Calculated properties

1. LiTh2Ir4Si3 in P-4m2: r2SCAN reflectivity at 450 nm 47 %, reflectivity at 550 nm 46 %, reflectivity at 633 nm 47 %, reflectivity at 650 nm 48 %
2. IrAgZn2 in P4/mmm: r2SCAN reflectivity at 450 nm 48 %, reflectivity at 550 nm 51 %, reflectivity at 633 nm 54 %, reflectivity at 650 nm 54 %
3. SrIrIn$_{6}$ in P4/mmm: r2SCAN reflectivity at 450 nm 61 %, reflectivity at 550 nm 56 %, reflectivity at 633 nm 54 %, reflectivity at 650 nm 53 %
4. Sc$_{6}$RuIn$_{5}$ in Cmmm: r2SCAN reflectivity at 450 nm 51 %, reflectivity at 550 nm 50 %, reflectivity at 633 nm 53 %, reflectivity at 650 nm 54 %